Simulation summary

The (100) surface of K3OBr (space group P4/mbm) (14.5 Å film) was studied in HISS, where its calculated band gap E_g equals 2.00 eV. The (11-20) surface of Sc2PAs (space group R-3m) (3.8 Å film) was studied in HSE06, where its calculated band gap E_g equals 1.49 eV. Within r2SCAN+rVV10, a freestanding sheet of rhombohedral hafnium disulfide (space group #166) (number of layers: 1) is found to have a calculated band gap E_g of 1.65 eV. Measurements on bulk HfS2 (P-3m1) find a band gap of 1.96 eV. Within HSE06, the (11-20) surface of trigonal Mg₂HgZnTe₄ (space group #156) (4.5 Å thin film) is found to have a calculated band gap E_g of 3.14 eV. Within PBEsol+DMFT, orthorhombic Zr₃HfTi₂GeSi₂ (space group #38) is found to have a calculated band gap E_g of 0.00 eV. Within HSE06, the (010) surface of monoclinic La₂PdGe₂ (space group #12) (6.6 Å thin film) is found to have a calculated band gap E_g of 0.00 eV. Within evGW0@r2SCAN, Ga3AlPN2As (space group Pm) is found to have a calculated band gap E_g of 0.86 eV. Within HISS, the (110) surface of tetragonal Sr₃YZn₄ (space group #123) (7.9 Å thin film) is found to have a calculated band gap E_g of 0.00 eV.